Simulation summary

Task: estimate the DFT-PBEsol result for TiV2TaC4 (R3m).
Answer: lowest optical phonon at the zone centre (negative if imaginary) 127.4 cm⁻¹

Task: estimate the DFT-PBEsol result for orthorhombic VGaO4 (Cmcm, No. 63).
Answer: hole mass (harmonic mean over directions) 1.758 m_e, shear modulus (Hill average) 57.89 GPa, Young's modulus (Hill average) 146.2 GPa, highest zone-centre vibration of the computed cell 950.9 cm⁻¹, Poisson's ratio (Hill average) 0.263 and longitudinal speed of sound in a polycrystal 6.373 km/s